DFT results

With r2SCAN meta-GGA, we obtain for Ag_Ga in β-Ga2O3 (lowest formation energy configuration for each q) (remark: the supercell may bias an open shell's anisotropy; not checked against measurements) a formation energy shift per percent of tensile biaxial (001) strain, q = +1, at E_F = E_V of -70 meV/% and a first derivative of the defect formation energy with respect to tensile strain, [100] uniaxial stress, q = +1, Fermi level pinned at the top of the valence band of 18 meV/%.
Calculations on Co_i in m-HfO2 (lowest formation energy configuration for each q) with r2SCAN meta-GGA (remark: the supercell may bias an open shell's anisotropy; not checked against measurements) yield a formation energy shift per percent of tensile biaxial (001) strain, q = +3, at E_F = E_V of -106 meV/% and a first derivative of the defect formation energy with respect to tensile strain, [100] uniaxial stress, q = +3, Fermi level pinned at the top of the valence band of 4 meV/%.
Calculations on N_O in α-Al2O3 (lowest formation energy configuration for each q) with DD-r2SCAN (remark: the supercell may bias an open shell's anisotropy; not checked against measurements) yield a slope of the defect formation energy versus biaxial strain in the (001) plane (tensile positive) for charge state 0 of -65 meV/%, a rate of change of the formation energy with uniaxial-stress tensile strain along [100], q = 0, lowest value over orientations of -46 meV/% and a highest slope of formation energy vs. tensile strain among defect orientations, uniaxial stress along [100], charge 0 of -11 meV/%.
With r2SCAN meta-GGA, we obtain for Ir_Si in low quartz (SiO2) (lowest formation energy configuration for each q) (remark: the supercell may bias an open shell's anisotropy; not checked against measurements) a slope of the defect formation energy versus biaxial strain in the (001) plane (tensile positive) for charge state 0 of -101 meV/%, a rate of change of the formation energy with uniaxial-stress tensile strain along [100], q = 0, lowest value over orientations of -62 meV/% and a highest slope of formation energy vs. tensile strain among defect orientations, uniaxial stress along [100], charge 0 of -6 meV/%.
With DD-r2SCAN, we obtain for W_In in InGaZnO4 (No. 10) (ordered-cation model, ground-state structure for each q) (remark: the supercell may bias an open shell's anisotropy; not checked against measurements) a formation energy shift per percent of tensile biaxial (001) strain, q = +1, at E_F = E_V of 96 meV/% and a first derivative of the defect formation energy with respect to tensile strain, [100] uniaxial stress, q = +1, Fermi level pinned at the top of the valence band of 2 meV/%.
With r2SCAN meta-GGA, we obtain for interstitial O in β-Si3N4 (P63/m) (in its lowest form at each charge) (remark: the supercell may bias an open shell's anisotropy; not checked against measurements) a formation energy shift per percent of tensile biaxial (001) strain, q = +1, at E_F = E_V of -373 meV/%, a strain derivative of the defect formation energy for uniaxial stress along [100] (tensile strain positive), charge state +1, E_F at the VBM, minimum over defect orientations of -166 meV/% and a max. dE_f/dε over orientations (uniaxial stress ∥ [100], tensile ε > 0, q = +1, E_F = E_VBM) of -46 meV/%.